GGA-PBEsol predicts that Cu3Au-type CrPt3 (remark: without LO-TO splitting) has a top zone-centre optical mode of 207 cm-1.
r2SCAN meta-GGA predicts that TaRhNiLi (space group I-4m2) (on the lattice of TaRhNiCu) (remark: without LO-TO splitting) has a top zone-centre optical mode of 523 cm-1.